At the WC level, Os on the Ru site in RuSn₂ intermetallic in No. 140 (with 12.5% osmium) shows a near-Fermi-level density of states (DOS, window half-width ≈ 0.4 eV) of 0.673 states/eV per atom.